Formula; Case; Method; Remark; Transition level above valence band of SnO (+2/+1) [eV]; Transition level above valence band of SnO (+1/0) [eV]
an O vacancy near the interface of amorphous Al2O3 on SnO(001); 2.7 Å into the SnO from interface 1; r2SCAN+rVV10; "one site in one model; one charge is only metastable; includes a wider rearrangement of the stack; an unsure charge correction; the same calculation in HSE06 missed its lab check"; 0.84; 1.57